Simulation summary

a-SiO2/ML-MoS2, S vacancy with added 2 F (charge -1; spin moment 1 μB; 0.7 Å into the monolayer MoS2 from the interface; nearest its centre are F at 1.6 Å, S at 2.0 Å and O at 2.1 Å) in a stack by PBEsol on HSE06+D3(BJ) geometries (remark: atoms' shifts narrowly missed their lab check; one small model of the interface; includes a wider rearrangement of the stack; atoms move off their sites) -> defect-induced Mo 3d BE shift in the initial-state approximation (one atom, 4.8 Å from the defect center) -0.27 eV, defect-induced S 2p BE shift in the initial-state approximation (one atom, 4.8 Å from the defect center) -0.29 eV, defect-induced O 1s BE shift in the initial-state approximation (one atom, 5.2 Å from the defect center) -1.71 eV, defect-induced O 1s BE shift in the initial-state approximation (one atom, 5.4 Å from the defect center) -0.77 eV